DFT results

LAK on r2SCAN geometries gives a Ga atom (bonded to 5 O at 1.87 to 2.09 Å) in amorphous In-Ga-Zn oxide (In:Ga:Zn = 1:4:1) (defect-free, quenched sample 5) (remark: such values missed their lab check; a learned potential made the glass) a quadrupole coupling C_Q of ⁷¹Ga of -25.3 MHz. r²SCAN predicts that an O vacancy in theta-alumina (at the O site with 3 Al neighbors (average distance 1.83 Å), spin moment 0 μB in the +2 charge state and 1 μB in the +1 charge state) (remark: one charge is never the lowest (negative U); this method missed its lab check) has a transition level above valence band (+2/+1) of 2.64 eV and a transition level below conduction band (+2/+1) of 2.93 eV. PBE0-D3(BJ)//ωB97X-D3(BJ) predicts that the gas-phase dissociative ionization e⁻ + Sc(NH2)(NEtMe)2 → Sc(NEtMe)2⁺ (rearranged) + NH2 + 2 e⁻ (remark: not checked against measurements) has a thermochemical threshold energy at 0 K of 9.00 eV. HSE06 on r2SCAN+rVV10 geometries predicts that zinc blende GaN co-doped with 16.7% Zn and 16.7% Ge on the cation sites (zero external stress, random alloy modelled by one Ga$_{32}$Zn$_8$Ge$_8$N$_{48}$ SQS) (remark: this method missed its lab check) has a calculated band gap (counting any defect levels) of 2.47 eV. DD-PBE0 predicts that H_i in a-InGaSnZnO (In:Ga:Sn:Zn = 2:1:1:2) (averaged over samples) (remark: a learned potential made the glass; not checked against measurements; some of its traps are shallow in r2SCAN, and may ionise in a larger cell) has a transition level below conduction band (+1/-1, between each charge's most stable site) of -0.38 eV. r2SCAN on r2SCAN+rVV10 geometries predicts that reacted MoOCl4 (split into Cl4Mo (on N and Ta) and O (on Ta)) on bare cubic TaN(100), distorted (coverage 0.65 per nm²) (remark: the thin slab distorts; the surface is metastable, as it has a lower form; other products may be lower) has a work function with the adsorbate of 4.84 eV. PBEsol on HSE06 geometries predicts that a Be atom occupying a Hf lattice site in m-hafnium oxide (charge -1, spin 1/2, about C1 symmetry, nucleus: Hf with 7 O at 2.02 to 2.34 Å, 2.11 Å from the atom with the most spin) (remark: this charge is never the stable one; the isotropic part lacks core polarization) has an isotropic ¹⁷⁷Hf hyperfine coupling a of -23.3 MHz and an axial ¹⁷⁷Hf hyperfine coupling b (A∥ = a + 2b) of 1.96 MHz. rev-vdW-DF2 predicts that Al(N(CH3)2)3 adsorbed on Al-terminated RuAl(100) precovered with 5.0 Cl per nm² (slab cell with a surface area of 1.61 nm²) (remark: this method missed its lab check on clean surfaces; it binds differently on the clean surface) has a change in adsorption energy from the clean surface (positive if weaker) of -0.46 eV.